ordered SnS1.25Se0.75 in No. 8 by PBEsol => shortest S–X distance (X in the first shell) 2.575 Å, longest S–neighbour distance in the first coordination sphere 2.589 Å
Pb2ScTaS6 in No. 12 by PBE => shortest S–X distance (X in the first shell) 2.428 Å, longest S–neighbour distance in the first coordination sphere 2.576 Å
Pd2TeSeS2 in No. 7 by r2SCAN => shortest S–X distance (X in the first shell) 2.263 Å, longest S–neighbour distance in the first coordination sphere 2.427 Å
TiSn3S4Se4 in No. 12 by r2SCAN => shortest S–X distance (X in the first shell) 2.466 Å, longest S–neighbour distance in the first coordination sphere 2.595 Å
Sc2S3 in No. 12 by PBE => shortest S–X distance (X in the first shell) 2.556 Å, longest S–neighbour distance in the first coordination sphere 2.647 Å
FeNiS4 in No. 10 by LDA => shortest S–X distance (X in the first shell) 2.112 Å, longest S–neighbour distance in the first coordination sphere 2.296 Å
ordered SnS0.75Se1.25 in No. 8 by rev-vdW-DF2 => shortest S–X distance (X in the first shell) 2.618 Å, longest S–neighbour distance in the first coordination sphere 2.638 Å
Pb6S5Se in C2/m by PBEsol => shortest S–X distance (X in the first shell) 2.933 Å, longest S–neighbour distance in the first coordination sphere 2.978 Å
ordered Hg0.5Zn0.5S in No. 8 by r2SCAN => shortest S–X distance (X in the first shell) 2.344 Å, longest S–neighbour distance in the first coordination sphere 2.560 Å
Cd2Zn6S7Se in No. 8 by PBEsol => shortest S–X distance (X in the first shell) 2.307 Å, longest S–neighbour distance in the first coordination sphere 2.519 Å
ordered Zn0.25Cd0.75S in No. 8 by PBEsol => shortest S–X distance (X in the first shell) 2.342 Å, longest S–neighbour distance in the first coordination sphere 2.542 Å
Cr2TiS4 in No. 12 by PBEsol => shortest S–X distance (X in the first shell) 2.324 Å, longest S–neighbour distance in the first coordination sphere 2.455 Å